First-principles data

Al₂ScCu₃SiSe₈ (#81) / HSE03 (remark: doubtful: it includes the strain energy of another functional's geometry) / ΔH_mix relative to Cu₃Sc₃SiSe₈ (P4̄) and Cu₃Al₃SiSe₈ (P4̄) 5.941 meV/atom